Calculated properties

Compound, Symmetry, Case, Functional, Result
SrCu2O3, Pmmn, -2% uniaxial strain along [001], PBEsol+DMFT, largest paramagnetic-state d-shell local moment at long times 0.793 μB; largest instantaneous d-shell magnetic moment 0.920 μB
ordered GaTe₀.₅Se₀.₅, #186, -, DFT-LDA, atomic volume 26.2 Å^3/atom